HfCrRuAl (F-43m), Mo substituting for Cr, 1 in 8 / PET-OMat-S+D3(BJ) (machine-learned potential) / substitutional energy 0.76 eV
Y2CuGa (P4/mmm), substitutional Li impurity at the Ga site (Li_Ga), 1 out of 8 / HSE06 (remark: doubtful: it includes the strain energy of another functional's geometry) / substitutional energy 1.26 eV
MgTl2SnTe4 (I-42m), substitutional Ga impurity at the Sn site (Ga_Sn), 1 out of 4 / r2SCAN-L (remark: doubtful: it includes the strain energy of another functional's geometry) / substitutional energy 0.29 eV
Cd5HgSeTe5 (P3m1), Zn substituting for Hg, 1 in 4 / vdW-DF3-opt2 (remark: doubtful: it includes the strain energy of another functional's geometry) / substitutional energy -0.67 eV